DFT results

Task: estimate the r2SCAN+rVV10 result for the band of the N-H stretch of weakly hydrogen-bonded NH bonded to Al and Hf (one mode per cell) at the reacting site after the step N-H* + Hf(NEtMe)4 → N-Hf(NEtMe)3* + HNEtMe on AlN(10-10) with 1 ML NH2 atop surface Al and 1 ML H atop surface N (one per site) (slab model with a cell area of 0.9 nm²) (remark: noisy force constants; the product may have lower forms; rough for a hydrogen-bonded group).
Answer: ν_anh (Morse estimate) 3243 1/cm

Task: estimate the r2SCAN+rVV10 result for the band of the antisymmetric N-H stretch of weakly hydrogen-bonded NH2 bonded to Si (one mode per cell) at the reacting site after the step N-H* + Hf(NMe2)4 → N-Hf(NMe2)3* + HNMe2 on amorphous Si3N4 slab bearing 4.3 NH2 and 4.3 NH per square nanometer of surface (slab model with a cell area of 1.2 nm²) (remark: such values missed their lab check in r2SCAN+rVV10; one small patch, and a learned potential made the glass; the product may have lower forms; rough for a hydrogen-bonded group).
Answer: ν_anh (Morse estimate) 3394 1/cm

Q: What does r2SCAN+rVV10 give for the band of the O-H stretch of weakly hydrogen-bonded OH bonded to Si (the lower in wavenumber of 2 such; one mode per cell) at the reacting site after the step O-MoOCl3* + H → O-MoOCl2* + HCl (earlier: MoOCl4 binds at O-H and loses Cl as HCl) on hydroxylated α-cristobalite SiO2(101) (single silanols, 4.9 OH/nm²) (slab model with a cell area of 1.6 nm²) (remark: such values missed their lab check in r2SCAN+rVV10; the product may have lower forms; rough for a hydrogen-bonded group)?
A: The ν_anh (Morse estimate) is 3498 1/cm.